Calculated properties

Calculations on gaseous ZrPhCl3 (name: trichloro(phenyl)zirconium) with binary-encounter-Bethe (BEB) theory on Hartree-Fock orbitals with an ωB97M-V threshold (remark: not checked against measurements; Hartree-Fock's electronic state may differ from DFT's) yield a peak electron-impact TICS of 24.6 Å² and a peak position of the electron-impact ionization cross section of 74 eV.

Calculations on gaseous Se(OH)(OiPr) (name: hydroxo(isopropoxo)selenium) with binary-encounter-Bethe (BEB) theory on Hartree-Fock orbitals with an ωB97M-V threshold (remark: not checked against measurements) yield a peak electron-impact TICS of 14.6 Å² and a peak position of the electron-impact ionization cross section of 79 eV.

With binary-encounter-Bethe (BEB) theory on Hartree-Fock orbitals with an ωB97M-V threshold, we obtain for gaseous TiEt (name: ethyltitanium) (remark: not checked against measurements; Hartree-Fock's electronic state may differ from DFT's) a peak electron-impact TICS of 10.8 Å² and a peak position of the electron-impact ionization cross section of 63 eV.

Calculations on gaseous SbEt (name: ethylantimony) with binary-encounter-Bethe (BEB) theory on Hartree-Fock orbitals with an ωB97M-V threshold (remark: not checked against measurements) yield a peak electron-impact TICS of 10.9 Å² and a peak position of the electron-impact ionization cross section of 58 eV.

Calculations on gaseous ZnEt2 (name: diethylzinc (DEZ)) with binary-encounter-Bethe (BEB) theory on Hartree-Fock orbitals with an ωB97M-V threshold (remark: not checked against measurements) yield a peak electron-impact TICS of 14.4 Å² and a peak position of the electron-impact ionization cross section of 75 eV.

With binary-encounter-Bethe (BEB) theory on Hartree-Fock orbitals with an ωB97M-V threshold, we obtain for gaseous Zn(vinyl)2 (name: divinylzinc) (remark: not checked against measurements) a peak electron-impact TICS of 12.6 Å² and a peak position of the electron-impact ionization cross section of 74 eV.

With binary-encounter-Bethe (BEB) theory on Hartree-Fock orbitals with an ωB97M-V threshold, we obtain for gaseous As(SiMe3)Cl2 (name: dichloro(trimethylsilyl)arsine) (remark: not checked against measurements) a peak electron-impact TICS of 21.5 Å² and a peak position of the electron-impact ionization cross section of 68 eV.

Calculations on gaseous O3 (name: ozone) with binary-encounter-Bethe (BEB) theory on Hartree-Fock orbitals with an ωB97M-V threshold (remark: its ionization threshold is unsure; spin-contaminated) yield a peak electron-impact TICS of 3.82 Å².

With binary-encounter-Bethe (BEB) theory on Hartree-Fock orbitals with an ωB97M-V threshold, we obtain for gaseous IrBr4 (name: iridium tetrabromide) (remark: not checked against measurements; its ionization threshold is unsure; Hartree-Fock's electronic state may differ from DFT's; a ground state's spin is unsure) a peak electron-impact TICS of 19.3 Å² and a peak position of the electron-impact ionization cross section of 66 eV.

Calculations on gaseous ZrCl3I (name: trichloroiodozirconium) with binary-encounter-Bethe (BEB) theory on Hartree-Fock orbitals with an ωB97M-V threshold (remark: not checked against measurements; Hartree-Fock's electronic state may differ from DFT's) yield a peak electron-impact TICS of 17.4 Å² and a peak position of the electron-impact ionization cross section of 66 eV.

Calculations on gaseous Sn(NEtMe)3 (name: tris(ethylmethylamido)tin) with binary-encounter-Bethe (BEB) theory on Hartree-Fock orbitals with an ωB97M-V threshold (remark: not checked against measurements) yield a peak electron-impact TICS of 34.7 Å² and a peak position of the electron-impact ionization cross section of 74 eV.

Calculations on gaseous RuOCl2 (name: dichlorooxoruthenium) with binary-encounter-Bethe (BEB) theory on Hartree-Fock orbitals with an ωB97M-V threshold (remark: not checked against measurements; Hartree-Fock's electronic state may differ from DFT's; a ground state's spin is unsure) yield a peak electron-impact TICS of 11.1 Å² and a peak position of the electron-impact ionization cross section of 80 eV.

Calculations on gaseous MoCl5(NHtBu) (name: (tert-butylamido)pentachloromolybdenum) with binary-encounter-Bethe (BEB) theory on Hartree-Fock orbitals with an ωB97M-V threshold (remark: not checked against measurements; Hartree-Fock's electronic state may differ from DFT's) yield a peak electron-impact TICS of 30.7 Å² and a peak position of the electron-impact ionization cross section of 75 eV.

With binary-encounter-Bethe (BEB) theory on Hartree-Fock orbitals with an ωB97M-V threshold, we obtain for gaseous BMe2(SMe) (name: (methanethiolato)dimethylborane) (remark: not checked against measurements) a peak electron-impact TICS of 14.2 Å² and a peak position of the electron-impact ionization cross section of 70 eV.

With binary-encounter-Bethe (BEB) theory on Hartree-Fock orbitals with an ωB97M-V threshold, we obtain for gaseous CHF=CF (name: 1,2-difluorovinyl radical) a peak electron-impact TICS of 5.35 Å².

With binary-encounter-Bethe (BEB) theory on Hartree-Fock orbitals with an ωB97M-V threshold, we obtain for gaseous Bi(SiH3)3 (name: tris(silyl)bismuth) (remark: not checked against measurements) a peak electron-impact TICS of 18.6 Å² and a peak position of the electron-impact ionization cross section of 56 eV.

Calculations on gaseous SO2(OH) (name: hydroxodioxosulfur) with binary-encounter-Bethe (BEB) theory on Hartree-Fock orbitals with an ωB97M-V threshold (remark: not checked against measurements) yield a peak electron-impact TICS of 6.42 Å² and a peak position of the electron-impact ionization cross section of 100 eV.

With binary-encounter-Bethe (BEB) theory on Hartree-Fock orbitals with an ωB97M-V threshold, we obtain for gaseous TaCl4Br (name: bromotetrachlorotantalum) (remark: not checked against measurements; Hartree-Fock's electronic state may differ from DFT's) a peak electron-impact TICS of 18.9 Å² and a peak position of the electron-impact ionization cross section of 72 eV.

Calculations on gaseous GeCl3(NiPr2) (name: trichloro(diisopropylamino)germane) with binary-encounter-Bethe (BEB) theory on Hartree-Fock orbitals with an ωB97M-V threshold (remark: not checked against measurements) yield a peak electron-impact TICS of 28.8 Å² and a peak position of the electron-impact ionization cross section of 75 eV.

With binary-encounter-Bethe (BEB) theory on Hartree-Fock orbitals with an ωB97M-V threshold, we obtain for gaseous Hf(NHMe)4 (name: tetrakis(methylamido)hafnium) (remark: not checked against measurements; Hartree-Fock's electronic state may differ from DFT's) a peak electron-impact TICS of 25.7 Å² and a peak position of the electron-impact ionization cross section of 75 eV.

Calculations on gaseous HfO2 (name: hafnium dioxide) with binary-encounter-Bethe (BEB) theory on Hartree-Fock orbitals with an ωB97M-V threshold (remark: not checked against measurements; Hartree-Fock's electronic state may differ from DFT's) yield a peak electron-impact TICS of 8.10 Å² and a peak position of the electron-impact ionization cross section of 81 eV.

With binary-encounter-Bethe (BEB) theory on Hartree-Fock orbitals with an ωB97M-V threshold, we obtain for gaseous BCl2 (name: boron dichloride) (remark: not checked against measurements) a peak electron-impact TICS of 7.86 Å² and a peak position of the electron-impact ionization cross section of 70 eV.

With binary-encounter-Bethe (BEB) theory on Hartree-Fock orbitals with an ωB97M-V threshold, we obtain for gaseous Hf(OMe)4(PH3) (name: tetramethoxo(phosphine)hafnium) (remark: not checked against measurements; Hartree-Fock's electronic state may differ from DFT's) a peak electron-impact TICS of 25.5 Å² and a peak position of the electron-impact ionization cross section of 82 eV.

Calculations on gaseous Co(CO)3 (name: tricarbonylcobalt) with binary-encounter-Bethe (BEB) theory on Hartree-Fock orbitals with an ωB97M-V threshold (remark: not checked against measurements; Hartree-Fock's electronic state may differ from DFT's) yield a peak electron-impact TICS of 10.3 Å² and a peak position of the electron-impact ionization cross section of 104 eV.